DFT results

Formula & Case & Theory & Remark & Surface-layer segregation energy, referenced to the ninth layer, negative if favourable [eV] & Segregation energy from the ninth to the third atomic layer (under a dimer row), negative if favourable [eV] \\
\hline
clean Ge(001)-(2×1) under −3.0% biaxial strain & neutral Bi atom on Ge's site, 1.20 nm² cell & r²SCAN+rVV10 & this method missed its lab check; includes a rearrangement of the surface & -2.31 & -0.52 \\